DD-RSH-CAM predicts that the Ce_{Zn} defect in ordered ZnSe₀.₂₅S₀.₇₅ (space group P4̄3m) (ordered phase of the alloy) has a shortest Ce–S bond length, q = +1 of 2.67 Å, an off-center displacement of Ce (charge state +1) of 0.25 Å, a shortest Ce–S bond length, q = 0 of 2.66 Å, an off-center displacement of Ce (charge state 0) of 0.31 Å, a shortest Ce–S bond length, q = -1 of 2.67 Å and an off-center displacement of Ce (charge state -1) of 0.19 Å.